Simulation summary

PBE gives monoclinic W4FeNiB4 (space group C2/m) a density of states within about 0.2 eV of the Fermi level of 0.384 states/eV per atom.
PET-MAD-S 1.6 (machine-learned potential) gives Mg4Se3Te (space group P3m1) an elastic constant C44 of 13.94 GPa, a Poisson's ratio (Hill average) of 0.339, a longitudinal speed of sound in a polycrystal of 4.379 km/s, a transverse speed of sound in a polycrystal of 2.160 km/s and an elastic Debye temperature of 237.5 K.
SevenNet-l3i5 (machine-learned potential) gives orthorhombic BaZrPb2O7 (space group Imma) a volume of 15.1 Å³/atom.
PBE+U predicts that SrGdSi4N7 (space group P63mc) has a net magnetic moment of 0.54 μB/atom.
MACE-MPA-0 (machine-learned potential) predicts that YAuOTe (space group P3m1) has a formation energy of -1.40 eV/atom.
GLLB-SC gives monoclinic TiGeN2O (space group Cc) (shear strain of +0.75% between the [001] and [100] directions) a theoretical band gap of 4.44 eV.
PBE predicts that KBiTe2 (space group R-3m) (+1.6% biaxial strain in the (0001) plane, other dimensions held) has a lowest optical phonon at the zone centre (negative if imaginary) of 56.11 cm⁻¹.
LDA gives monoclinic ordered W0.75Mo0.25Se1.25Te0.75 (space group Pm) (shear strain of +3.6% between the [010] and [001] directions) a theoretical smallest direct gap of 0.786 eV.
r2SCAN gives cubic BaReO3 (space group Pm-3m) a theoretical band gap of 0.00 eV.
rSCAN predicts that tetragonal Ba2ScNbO6 (space group P4/mmm) has a theoretical smallest direct gap of 1.001 eV.
vdW-DF-cx predicts that orthorhombic ordered Mg0.25Cd0.375Hg0.375S (space group P222) (lattice parameters set to Mg2Cd3Hg3Se8 values) has a theoretical smallest direct gap of 0.693 eV.
PBE gives cubic BaHg (space group Pm-3m) (biaxial ε_∥ = +1%, (001) plane) a volume of 37.8 Å³/atom.